[PBE] stage-1 rubidium graphite, -1.2% uniaxial strain along [010]: energy relative to the unstrained cell = 3.878 meV/atom, uniaxial stress, positive in tension = -6.963 GPa
[rigid-ion Morse (force field)] Zr2SrBaO6 (space group P4/mmm, #123), -2.4% biaxial strain in the (110) plane, other dimensions held: energy relative to the unstrained cell = 24.25 meV/atom, mean in-plane stress, positive in tension = -11.85 GPa